- Hf₂Ge [I4/mcm], -1.5% [110] uniaxial strain: DFT-PBEsol (remark: doubtful) density of states within about 0.2 eV of the Fermi energy 0.403 states/eV per atom